Q: What does mBEEF give for Au replacing Ag in Al2Ag3La (P6/mmm) (16.7% Au)?
A: The DOS within ~0.4 eV of EF is 0.472 states/eV per atom.

Task: estimate the r2SCAN+rVV10 result for N substituting for O (next to 2 Cd and 2 Zn) in MgCdZnO3 (P-4m2) (1 in 24).
Answer: net magnetic moment of the simulation cell (spin only) 1 μB and max. atomic spin moment ms 0.582 μB

Q: What does PET-OMat-S (machine-learned potential) give for RhIr2Cr (I4/mmm)?
A: The cell volume per atom is 13.8 A^3/atom.

Q: What does HSE give for Ta2Mo5 (R-3m)?
A: The calculated bandgap is 0.00 eV.

Q: What does HSE give for NdP5 (P21/m)?
A: The spin polarisation near the Fermi level is 7.76 % and the max. atomic spin moment ms is 3.006 μB.

Task: estimate the GGA-PBEsol result for SnTi4Te8 (F-43m).
Answer: net magnetic moment μ 0.16 μB per atom

Task: estimate the DFT-LDA result for a neutral Hg vacancy defect in HgNa2Br4 (Cmmm) (28-atom cell, from the pure elements) (remark: doubtful: it includes the strain energy of another functional's geometry).
Answer: E_f 3.46 eV

Task: estimate the AM05 result for Ge replacing As (4-fold site) in NiRh4La2As3 (C222) (1 in 9) (remark: doubtful: it includes the strain energy of another functional's geometry).
Answer: substitution energy 0.43 eV

Q: What does DFT-LDA give for a neutral Y antisite on the Pd site (3-fold site) in Pd6Y2P3 (P31m) (33-atom cell)?
A: The DOS within ~0.4 eV of EF is 0.444 states/eV per atom.

Q: What does GGA-PBEsol give for Sb replacing Te in Hg3Se2Te (Pmm2) (1 in 4)?
A: The calculated energy separation between the highest filled and lowest empty states is 0.000 eV.

Q: What does r²SCAN give for a neutral Al antisite on the Ru site in Al6Cu2CoRu (P3m1) (40-atom cell, from the pure elements)?
A: The E_f is 1.60 eV.

Q: What does DFT-LDA give for WCrMg6N8 (Cm) (remark: doubtful: it includes the strain energy of another functional's geometry)?
A: The alloy formation enthalpy from the C2/m parent compounds Mg3CrN4 and Mg3WN4 is 12.80 meV atom⁻¹.

Task: estimate the HSE result for AuO (I41/a).
Answer: calculated widest gap in the density of states around EF 1.304 eV and calculated energy separation between the highest filled and lowest empty states 1.304 eV

Q: What does DFT-LDA give for a sheet of TaTe2 (P-6m2) (2 layers)?
A: The DOS within ~0.2 eV of EF is 0.925 states/eV per atom.

Task: estimate the HSE result for S replacing Te (4-fold site) in Nb3Sb2Te5 (I-43m) (1 in 20).
Answer: substitution energy 0.08 eV

Q: What does r²SCAN give for a neutral Al antisite on the Ir site in Al2Co5Ir (Amm2) (32-atom cell)?
A: The DOS within ~0.4 eV of EF is 0.842 states/eV per atom, the spin polarisation near the Fermi level is -63.62 %, the net magnetic moment of the simulation cell (spin only) is 31.31 μB and the max. atomic spin moment ms is 1.727 μB.

Q: What does GGA-PBEsol give for Cu6TaTi2 (P6/mmm)?
A: The DOS within ~0.4 eV of EF is 0.538 states/eV per atom.

Task: estimate the r2SCAN+SOC result for the (10-10) surface of AlAgZr (P-62m) (5.9 Å film).
Answer: electron work function 3.76 eV

Q: What does PBE0 give for MgCu2SiSe4 (Pmn21)?
A: The calculated widest gap in the density of states around EF is 2.792 eV and the calculated energy separation between the highest filled and lowest empty states is 2.792 eV.

Q: What does HSE06+D3 give for MoW2Se2S2Te2 (Cm)?
A: The cell volume per atom is 20.9 A^3/atom.

Task: estimate the r²SCAN result for the (001) surface of Ta6WMo5 (Immm) (6.8 Å film).
Answer: DOS within ~0.2 eV of EF 1.032 states/eV per atom

Task: estimate the GGA-PBEsol result for V2CS (R-3m).
Answer: c13 157.2 GPa, c33 387.1 GPa, c44 119.3 GPa, Poisson's ratio from the Hill-averaged bulk and shear moduli 0.259, vL (polycrystal) 8.343 km s⁻¹ and aggregate shear-wave velocity VS 4.760 km s⁻¹

Task: estimate the WC result for Pd substituting for Ni in La4Pt3Ni (Pmm2) (1 in 4) (remark: doubtful: it includes the strain energy of another functional's geometry).
Answer: substitution energy -1.36 eV

Q: What does DFT-LDA give for Ga4Zn5Ca2Sr (C2)?
A: The cell volume per atom is 18.2 A^3/atom.

Task: estimate the r2SCAN+SOC result for P replacing Te in Bi3Pt2Te (P-3) (1 in 6) (remark: doubtful).
Answer: DOS within ~0.4 eV of EF 0.466 states/eV per atom

Q: What does HSE give for the (010) surface of BiAgSrSe3 (P21/m) (8.4 Å film)?
A: The calculated Eg (direct) is 2.072 eV.

Task: estimate the mBEEF result for Pd3RhSc4 (P4/mmm) (remark: doubtful: it includes the strain energy of another functional's geometry).
Answer: formation energy -1.04 eV per atom

Task: estimate the HSE result for a neutral O interstitial in Ca2Au3Ga4Al (P-4m2) (30-atom cell, from the pure elements) (remark: doubtful: it includes the strain energy of another functional's geometry).
Answer: E_f -2.96 eV

Task: estimate the r2SCAN+SOC result for W7Ag (Cmmm) (remark: doubtful: it includes the strain energy of another functional's geometry).
Answer: formation energy 0.18 eV per atom

Q: What does r²SCAN give for Fe replacing Ni in Al5NiRu4 (P4/mmm) (1 in 4)?
A: The substitution energy is 0.83 eV.

Q: What does HSE give for ZnSnSSe (P3m1)?
A: The calculated Eg (direct) is 1.714 eV and the hole effective mass (harmonic mean over directions) is 0.404 mₑ.

Task: estimate the HSE result for the (100) surface of VCs2F4 (I4/mmm) (4.2 Å film) (remark: not the ground state).
Answer: E_vac − E_VBM 2.65 eV